First-principles data

When the etch step (*O)(*Si)(*SiH)SiH + HCl(g) → (*O)(*Si)SiHCl + *SiH2 (HCl breaking the Si-Si dimer bond; O inserted in one of its back bonds) on Si(100)-(2×1) surface with every surface dimer terminated by one H per atom (1.18 nm² supercell) is calculated with HSE06-D3(BJ)//r²SCAN+rVV10 (remark: r2SCAN+rVV10 missed its lab check on barriers), the activation barrier (from the adsorbed state) is 1.64 eV, the transition-state energy (relative to the separated reactants) is 1.30 eV and the reverse barrier is 2.55 eV. We ran HSE06-D3(BJ)//r²SCAN+rVV10 with a ωB97M-V cluster correction on the etch step (*O)3ZrF + HF(g) → (*O)2ZrF2···*OH (HF adding across the Zr-O back bond; Zr in place of the reacting Si atom) on α-cristobalite SiO2(101) surface with 4.9 single silanols/nm² (cell area 1.63 nm²) (remark: r2SCAN+rVV10 missed its lab check on barriers; a lower adsorbed state, with the proton already passed, may exist; a lower path may exist) and found that its activation barrier (from the adsorbed state) is 0.47 eV.